DFT (LDA) gives Sc₂Ge₂Se₅ in P3̄m1, no. 164 a C13 of 21.56 GPa, a C33 of 62.69 GPa and a C44 of 15.62 GPa.
DFT (LDA) gives Sn₂CGe in P3m1, no. 156 a C13 of 44.05 GPa, a C33 of 184.6 GPa, a C44 of 39.17 GPa, a Voigt-Reuss-Hill Poisson ratio ν_VRH of 0.277, a calculated Vickers hardness (empirical relation) of 6.358 GPa and a longitudinal sound velocity vl (polycrystalline) of 4.607 km/s.
PBE+D3(BJ) gives TaS₂ in P3̄m1, no. 164 (on the lattice of HfS2) a C13 of -0.70 GPa, a C33 of 25.45 GPa, a C44 of 15.03 GPa and a Voigt-Reuss-Hill Poisson ratio ν_VRH of 0.088.
DFT-PBEsol predicts that ordered Mg₀.₂₅Zn₀.₇₅Se in P3m1, no. 156 has a C13 of 37.02 GPa, a C33 of 108.7 GPa, a C44 of 18.37 GPa, a Voigt-Reuss-Hill Poisson ratio ν_VRH of 0.328, a longitudinal sound velocity vl (polycrystalline) of 4.347 km/s and a transverse elastic wave velocity in the polycrystal of 2.202 km/s.
WC predicts that chalcopyrite MgGeAs₂ has a C13 of 45.61 GPa, a C33 of 64.99 GPa, a C44 of 34.53 GPa, a Voigt-Reuss-Hill Poisson ratio ν_VRH of 0.310, a longitudinal sound velocity vl (polycrystalline) of 4.614 km/s and a transverse elastic wave velocity in the polycrystal of 2.420 km/s.
DFT-PBEsol gives HfTiN2 in P4/mmm a C13 of 120.7 GPa, a C33 of 630.0 GPa, a C44 of 141.6 GPa, a Voigt-Reuss-Hill Poisson ratio ν_VRH of 0.239, a longitudinal sound velocity vl (polycrystalline) of 7.223 km/s and a transverse elastic wave velocity in the polycrystal of 4.228 km/s.
DFT (r2SCAN) gives InGa2Al3P6 in P31m a C13 of 39.79 GPa, a C33 of 181.2 GPa, a C44 of 40.03 GPa, a Voigt-Reuss-Hill Poisson ratio ν_VRH of 0.260, a calculated Vickers hardness (empirical relation) of 7.387 GPa and a longitudinal sound velocity vl (polycrystalline) of 6.664 km/s.
DFT-PBEsol predicts that Li8SnO6 in P63cm has a C13 of 43.69 GPa, a C33 of 127.3 GPa, a C44 of 52.51 GPa, a Voigt-Reuss-Hill Poisson ratio ν_VRH of 0.256, a longitudinal sound velocity vl (polycrystalline) of 6.590 km/s and a transverse elastic wave velocity in the polycrystal of 3.776 km/s.
DFT-PBEsol predicts that NaLiTaNbO₆ in R3, no. 146 has a C13 of 62.90 GPa, a C33 of 216.9 GPa, a C44 of 55.65 GPa, a Voigt-Reuss-Hill Poisson ratio ν_VRH of 0.244, a longitudinal sound velocity vl (polycrystalline) of 5.766 km/s and a transverse elastic wave velocity in the polycrystal of 3.354 km/s.
vdW-DF-C09 gives GaBP2 in P3m1 a C13 of 38.25 GPa, a C33 of 296.1 GPa, a C44 of 62.15 GPa, a Voigt-Reuss-Hill Poisson ratio ν_VRH of 0.206, a calculated Vickers hardness (empirical relation) of 11.72 GPa and a longitudinal sound velocity vl (polycrystalline) of 7.533 km/s.
DFT (r2SCAN) gives TiNbSi₂ in P4/mmm, no. 123 a C13 of 52.26 GPa, a C33 of 307.6 GPa, a C44 of 20.60 GPa and a Voigt-Reuss-Hill Poisson ratio ν_VRH of 0.346.
revPBE+D3 gives Sr₂CaO₃ in P3̄m1, no. 164 a C13 of 52.64 GPa, a C33 of 170.9 GPa, a C44 of 68.64 GPa, a Voigt-Reuss-Hill Poisson ratio ν_VRH of 0.220, a longitudinal sound velocity vl (polycrystalline) of 6.231 km/s and a transverse elastic wave velocity in the polycrystal of 3.732 km/s.